MgHg2S3 in Cm by r²SCAN → direction-averaged hole mass m_h (harmonic mean) 0.289 m0, E − E(Imm2 ordering) 1.815 meV per atom
cadmium aluminate (CdAl₂O₄) in Imma, No. 74 by r2SCAN+SOC → direction-averaged hole mass m_h (harmonic mean) 1.141 m0
Bi₂Ba₂O₅ in P2₁/c, No. 14, +0.75% [010] uniaxial strain by LDA → direction-averaged hole mass m_h (harmonic mean) 1.466 m0
C15H10Se2 in P-1 by r2SCAN+D3(BJ) (remark: doubtful) → direction-averaged hole mass m_h (harmonic mean) 5.168 m0
BaSrYVO6 in I-4 by r²SCAN (remark: doubtful: two programs disagree under PBEsol) → direction-averaged hole mass m_h (harmonic mean) 2.100 m0
VKSe₂ in P6₃/mmc, No. 194 by r²SCAN → direction-averaged hole mass m_h (harmonic mean) 1.045 m0, arithmetic mean of the Voigt and Reuss shear moduli 40.19 GPa, Hill-averaged Young's modulus 98.53 GPa, elastic stiffness constant C11 110.0 GPa, elastic stiffness constant C12 38.53 GPa
Li₄BaAs₂ in R3̄m, No. 166, using the BaLi₄Sb₂ cell parameters by SCAN+rVV10 → direction-averaged hole mass m_h (harmonic mean) 0.392 m0
ordered Cs₀.₅Rb₀.₅HCl₂ in I422, No. 97, at 1.5 gigapascals by PBEsol → direction-averaged hole mass m_h (harmonic mean) 1.141 m0
ordered Sc₀.₁₂₅Al₀.₇₅Ga₀.₁₂₅N in P3m1, No. 156 by r²SCAN → direction-averaged hole mass m_h (harmonic mean) 0.808 m0, median of the energy distribution of optical transitions 8.726 eV
Pb₇S₅SeTe in R3m, No. 160 by r²SCAN (remark: doubtful) → direction-averaged hole mass m_h (harmonic mean) 0.157 m0
Li2BeSiTe4 in P1, +4.5% biaxial strain in the (001) plane, other dimensions held by PBEsol (remark: doubtful) → direction-averaged hole mass m_h (harmonic mean) 0.667 m0
C₁₂H₃₀I₄N₂ in C2/m, No. 12, at 6 gigapascals by PBEsol+D3(BJ) (remark: doubtful) → direction-averaged hole mass m_h (harmonic mean) 2.180 m0
HfLu₂SrO₆ in R3̄, No. 148, (0001) biaxial strain, ε = +1% by r²SCAN (remark: doubtful) → direction-averaged hole mass m_h (harmonic mean) 3.358 m0
alpha-sodium monouranate, +1.5% shear deformation between [010] and [100] by r2SCAN+D4 → direction-averaged hole mass m_h (harmonic mean) 3.319 m0
Sn₂ZrBa₃O₉ in P4/mmm, No. 123, at 3 gigapascals by optB88-vdW → direction-averaged hole mass m_h (harmonic mean) 1.272 m0
NbNO₅ in P4/nmm, No. 129 by rSCAN → direction-averaged hole mass m_h (harmonic mean) 2.118 m0
GaLuCl₆ in C2, No. 5 by r2SCAN+D3(BJ) (remark: doubtful) → direction-averaged hole mass m_h (harmonic mean) 1.801 m0
ScKC₂O₆ in R3̄, No. 148, using the KTlC₂O₆ cell parameters by PBEsol (remark: doubtful: two programs disagree under PBEsol) → direction-averaged hole mass m_h (harmonic mean) 3.215 m0
AlPS2Se2 in P1 by PBEsol+D3(BJ) → direction-averaged hole mass m_h (harmonic mean) 0.957 m0
CdKFBrCl in P1, No. 1 by AM05 (remark: doubtful) → direction-averaged hole mass m_h (harmonic mean) 4.275 m0
HfO2 in Pbcn, +1.5% uniaxial strain along [001], other dimensions held by r²SCAN (remark: doubtful) → direction-averaged hole mass m_h (harmonic mean) 2.915 m0
Na2ZnSiSe4 in I-4, at 6 GPa by vdW-DF → direction-averaged hole mass m_h (harmonic mean) 0.493 m0
Al2PAs in P1 by r²SCAN → direction-averaged hole mass m_h (harmonic mean) 0.314 m0, E − E(I4̄2d ordering) 2.547 meV per atom
Ca₃STe₂ in P3̄m1, No. 164 by rSCAN → direction-averaged hole mass m_h (harmonic mean) 0.394 m0
CdTiN2 in P3m1 by r²SCAN → direction-averaged hole mass m_h (harmonic mean) 0.402 m0
GaCuBeS₃ in Cc, No. 9, using the BeCuGaSe₃ cell parameters by PBEsol (remark: doubtful) → direction-averaged hole mass m_h (harmonic mean) 0.582 m0
Bi₂CuLiO₂S₂ in P4̄m2, No. 115 by rev-vdW-DF2 (remark: doubtful) → direction-averaged hole mass m_h (harmonic mean) 0.962 m0
ordered AgBS₀.₅Se₁.₅ in P1, No. 1, 50% unlike-species pairs, P1 ordering by PBEsol → direction-averaged hole mass m_h (harmonic mean) 0.361 m0, energy per atom referenced to the C2-ordered phase with 50% unlike pairs 1.907 meV per atom
ZnCdPbSe₃ in P3m1, No. 156 by TASK → direction-averaged hole mass m_h (harmonic mean) 0.713 m0
HfS3 in Cmcm by N12 → direction-averaged hole mass m_h (harmonic mean) 0.861 m0
Pt₃Rb₂S₄ in Fmmm, No. 69 by PBEsol → direction-averaged hole mass m_h (harmonic mean) 0.999 m0
bismuth oxyiodide (BiOI), two-dimensional crystal, biaxial strain ε_∥ = +1.5% by LDA → direction-averaged hole mass m_h (harmonic mean) 0.490 m0, strain-induced change in total energy 4.309 meV per atom, avg. in-plane σ_2D (tension > 0) 1.792 N/m